Computed values

AM05 run on LaRhZnGe₂ (I-4m2, #119) finished: density of states within about 0.2 eV of the Fermi level = 0.540 states/eV per atom
TASK run on In₂BAlAs₄ (R3m, #160) finished: density of states within about 0.2 eV of the Fermi level = 0.031 states/eV per atom
TM run on AgNi₄Sn (F-43m, #216) finished: density of states within about 0.2 eV of the Fermi level = 1.051 states/eV per atom
r²SCAN+D3(BJ) run on Cr3Si-type Mo₃Sn, under biaxial strain of -3% in the (001) plane finished: density of states within about 0.2 eV of the Fermi level = 0.543 states/eV per atom, energy relative to the unstrained cell = 49.20 meV/atom, mean in-plane stress, positive in tension = -17.00 GPa
BEEF-vdW run on TaIn₃ (I4/mmm, #139) finished: density of states within about 0.2 eV of the Fermi level = 0.364 states/eV per atom, mean Fermi velocity = 3.411 10⁵ m/s
r2SCAN run on TiIr₇ (Fm-3m, #225), under biaxial strain of -2% in the (001) plane finished: density of states within about 0.2 eV of the Fermi level = 0.563 states/eV per atom, energy relative to the unstrained cell = 23.83 meV/atom, mean in-plane stress, positive in tension = -13.93 GPa
PBEsol+SOC run on ordered Hf₀.₅Ti₀.₅Mn₂ (F-43m, #216) finished: density of states within about 0.2 eV of the Fermi level = 1.130 states/eV per atom, largest spin moment on one atom = 0.682 μB, largest orbital moment on one atom, in size = 0.009 μB
LDA run on Y₂Sc₂O (P4/mmm, #123) finished: density of states within about 0.2 eV of the Fermi level = 1.079 states/eV per atom
vdW-DF-C09 run on Pt₂AuAg₃ (P4/mmm, #123), at 3 GPa finished: density of states within about 0.2 eV of the Fermi level = 0.445 states/eV per atom
HSE06 run on ordered Cs₀.₅Rb₀.₅CdSb (P4mm, #99) finished: density of states within about 0.2 eV of the Fermi level = 0.058 states/eV per atom
WC run on TaTi₅C₃ (R3, #146) finished: density of states within about 0.2 eV of the Fermi level = 0.982 states/eV per atom
LDA run on TiNbVW (F-43m, #216) finished: density of states within about 0.2 eV of the Fermi level = 1.568 states/eV per atom, mean Fermi velocity = 4.052 10⁵ m/s
rev-vdW-DF2 run on Pt₃SSe₅ (P3m1, #156) finished: density of states within about 0.2 eV of the Fermi level = 0.244 states/eV per atom
PBEsol run on D022 TaPt3 (I4/mmm) finished: density of states within about 0.2 eV of the Fermi level = 0.387 states/eV per atom, mean Fermi velocity = 5.349 10⁵ m/s, shear modulus (Hill average) = 126.2 GPa, Young's modulus (Hill average) = 331.3 GPa, elastic constant C11 = 406.8 GPa, elastic constant C12 = 243.0 GPa
PBEsol run on TiMoPtAl₅ (Pmm2, #25) finished: density of states within about 0.2 eV of the Fermi level = 0.573 states/eV per atom, shear modulus (Hill average) = 79.95 GPa, Young's modulus (Hill average) = 202.8 GPa, Poisson's ratio (Hill average) = 0.268, longitudinal speed of sound in a polycrystal = 6.202 km/s, transverse speed of sound in a polycrystal = 3.491 km/s
MS1 run on NbSiAs (P4/nmm, #129) finished: density of states within about 0.2 eV of the Fermi level = 0.190 states/eV per atom